Computed values

Task: estimate the HSE06 hybrid DFT result for a missing C atom near the interface of SiO2 on the polar faces of 4H-SiC (3.8 Å deep in 4H-SiC, interface 1, Si-face (0001) 4H-SiC/SiO2) (remark: one site in one model; this method missed its lab check).
Answer: thermodynamic charge-state transition energy (+2/+1) measured from the valence band top of 4H-SiC 1.39 eV, thermodynamic charge-state transition energy (+1/0) measured from the valence band top of 4H-SiC 1.59 eV, thermodynamic charge-state transition energy (0/-1) measured from the valence band top of 4H-SiC 2.58 eV and thermodynamic charge-state transition energy (-1/-2) measured from the valence band top of 4H-SiC 2.63 eV